Simulation summary

According to r2SCAN, Al at infinite dilution in Ti4BN2 in Cmcm, #63 (remark: it replaces B; with a chemical potential of -1.49 eV for the replaced atom) has a solution energy E_sol (elemental solute reference) of 0.50 eV.

At the r2SCAN level, Ti at infinite dilution in awaruite (FeNi3) (remark: it replaces Fe; with a chemical potential of -0.51 eV for the replaced atom) shows a solution energy E_sol (elemental solute reference) of -1.35 eV.

According to r2SCAN, a dilute O solute on B's site in alpha-WB in I41/amd (remark: with a chemical potential of -0.72 eV for the replaced atom) has a solution energy E_sol (elemental solute reference) of 0.29 eV.

At the r2SCAN level, Cu at infinite dilution in Ta5N6 in P6_3/mcm, #193 (remark: it replaces Ta; with a chemical potential of -1.7 eV for the replaced atom) shows a solution energy E_sol (elemental solute reference) of -0.10 eV.